Computed values

Within r2SCAN, Ca2AgGa7 (P-4m2, No. 115) is found to have a mean Bader basin volume (Ca) of 14.8 Å³, a mean Bader basin volume (Ag) of 22.3 Å³ and a mean Bader basin volume (Ga) of 20.9 Å³.
Ba2Cu3Al5 (Ibam, No. 72) was studied in r2SCAN, where its nearest neighbours (Cu–Al) equals 2.52 Å and its nearest neighbours (Ba–Cu) equals 3.40 Å.
Within r²SCAN+rVV10, HfV2Se6 (C2/m, No. 12) is found to have a volume of 23 Å³ per atom.
Within r2SCAN, Zr6NS (R32) is found to have a states at the Fermi level of 0.58 per eV per atom.
CrVMoO6 (P42nm, No. 102) was studied in HSE06, where its computed least direct gap equals 1.12 eV.
Sr2AgAl7 (P-4m2) was studied in r2SCAN, where its resistivity times mean free path along worst axis equals 87.4 ×10⁻¹⁶ Ω m².
MnNi2Pd6 (C2/m) was studied in r2SCAN, where its mean Bader charge (Mn) equals 0.92 e, its mean Bader charge (Ni) equals 0.29 e and its mean Bader charge (Pd) equals -0.25 e.
ZrHSCl (R3m, No. 160) was studied in r²SCAN+rVV10, where its distance to the next valence band equals 1.18 eV.
Na2LaCeTi4O12 (C2, No. 5) was studied in r²SCAN+U, where its mean Bader basin volume (Na) equals 8.1 Å³, its mean Bader basin volume (La) equals 17.2 Å³, its mean Bader basin volume (Ce) equals 16.7 Å³, its mean Bader basin volume (Ti) equals 6.6 Å³ and its mean Bader basin volume (O) equals 12.7 Å³.
Within r2SCAN, BaRhIrO6 (P312, No. 149) is found to have a volume of 15 Å³ per atom.
Within r²SCAN+rVV10, CdBiSb (P1) is found to have a unscreened plasma energy of free electrons of 5.47 eV, a least unscreened plasma energy over polarisations of 4.91 eV, a lowest plasmon of 12.52 eV, a plasmonic quality −ε1/ε2 at 633 nm of 0.78, a sunlight absorbed by an opaque piece of 25 % and a daylight through a 10 nm film of 15 %.
Y2ScN3 (Immm, No. 71) was studied in r2SCAN, where its field gradient Vzz (Y) equals -1.43 ×10²¹ V/m², its field gradient's asymmetry (Y) equals 0.93, its field gradient Vzz (Sc) equals 2.05 ×10²¹ V/m², its field gradient's asymmetry (Sc) equals 0.40, its quadrupole coupling size (Sc) equals 10.9 MHz and its highest NQR line (Sc) equals 2.30 MHz.
Within r2SCAN, SrAg2In2 (I4/mmm, No. 139) is found to have a field gradient Vzz (Sr) of -0.29 ×10²¹ V/m², a field gradient's asymmetry (Sr) of 0.00, a quadrupole coupling size (Sr) of 2.16 MHz, a highest NQR line (Sr) of 0.360 MHz, a field gradient Vzz (Ag) of 4.57 ×10²¹ V/m² and a field gradient's asymmetry (Ag) of 0.00.
La2Ni8P (Amm2, No. 38) was studied in r2SCAN, where its states at the Fermi level equals 0.64 per eV per atom.
Rb2EuF6 (P-3m1, No. 164) was studied in r²SCAN shifted to the HSE06 gap, where its refractive index at long wavelengths equals 1.65, its electronic permittivity equals 2.71, its refractive index at 589 nm equals 1.79, its birefringence at long wavelengths equals 0.097, its birefringence at 589 nm equals 0.207 and its onset of direct absorption at 1 per μm equals 2.18 eV.
Ba2GaAsTe5 (Pnma, No. 62) was studied in HSE06, where its computed band gap equals 1.6 eV.
Within r²SCAN+U, CsNaPuF6 (P-31c) is found to have a site moments (Pu) of 3.50 μB.
LiScGeSe3 (P21/m, No. 11) was studied in r²SCAN+rVV10, where its hole density of states mass equals 2.4 m_e, its effective density of valence states at 300 K equals 9.3e+19 per cm³ and its distance to the next valence band equals 0.50 eV.
Within r²SCAN+rVV10, Ti5S8 (Cm, No. 8) is found to have a resistivity times mean free path along worst axis of 647 ×10⁻¹⁶ Ω m².
NiHfF6 (Fm-3m) was studied in r²SCAN+U, where its energy above hull equals 19 meV/atom, its density equals 4.58 g/cm³ and its formation energy with spin-orbit coupling equals -3.402 eV/atom.
Within r2SCAN, SnRuIrO6 (P42nm, No. 102) is found to have an other spins edge below the valence band top of 0.26 eV and an other spins edge above the conduction band bottom of 0.06 eV.
Rh2TaSi (I4/mmm) was studied in r2SCAN, where its mean interband ε2 from 800 to 2500 nm equals 27.
Within r²SCAN+rVV10, RbPa3S6 (P21/m, No. 11) is found to have an energy of formation of -1.8 eV per atom.
Within r2SCAN, YRhAl5 (P4/mmm, No. 123) is found to have an interband ε2 (0.5 eV) of 29, an interband ε2 (0.75 eV) of 24, an interband ε2 (1 eV) of 16, an interband ε2 (1.25 eV) of 17, an interband ε2 (1.5 eV) of 20 and an interband ε2 (2 eV) of 22.